Calculated properties

We ran DFT (PBEsol) on the Si adatom on the (111) surface of Cu [Fm-3m] (Si adsorbed mid-terrace on unreconstructed vicinal (332), coordinated to 3 terrace Cu, close-packed B-type steps (triangular microfacet), terrace width 11.7 Å, one Si per 7.6 Å of step) (remark: not checked against measurements) and found that its energy relative to its best terrace site is 0.04 eV.

When the H adatom on the (111) surface of Rh [Fm-3m] (surface: vicinal (332) (unreconstructed), step: B (close-packed, triangular microfacet), terrace width: 12.3 Å, coverage: 1 H/8.0 Å of step, site: mid-terrace hcp hollow, coordination: 3 Rh_terrace) is calculated with RPBE on rescaled PBEsol geometries (remark: not checked against measurements), the energy relative to its best terrace site is 0.02 eV.

When the F adatom on the (110) surface of W [Im-3m] ((5 4 -1) vicinal without reconstruction, 11.6 Å wide terraces separated by steps running along [1-11], step-bound F with 2-fold coordination to edge W, F–F spacing 8.2 Å along the step) is calculated with DFT (PBEsol) (remark: not checked against measurements), the energy relative to its best terrace site is -0.88 eV.

We ran r2SCAN+rVV10 on rescaled PBEsol geometries on the H adatom on the (110) surface of AlNi [Pm-3m] ((5 4 -1) stepped surface, unreconstructed, step direction [1-11], terrace width 10.5 Å, one H every 9.9 Å along the step, H at the step bonding to 1 Ni and 1 Al edge atoms) (remark: not checked against measurements) and found that its energy relative to its best terrace site is -0.09 eV.